KBa2SrTi2Ta2O12 in P-4m2, tetragonal, temperature: 300 | PET-MAD, anharmonic (SCPH), on a structure that the potential relaxed and DFT didn't | static ω_min in the supercell (SCPH, ML potential, T = 300 K): 66 cm-1 | static frequency of the softest cell-doubling mode at 300 K (SCPH, machine-learned potential): 66 cm-1 | lattice anharmonicity σ for thermal plus zero-point displacements at 300 K by SCPH with a machine-learning force field: 0.24 | MLIP-based SCPH lattice vibrational free energy at 300 K: 25.9 meV atom⁻¹ | lowest temperature of dynamical stability from SCPH with an MLIP: 0.0 K | lattice anharmonicity σ at 300 K (SCPH with a machine-learned force field, zero-point effects omitted): 0.22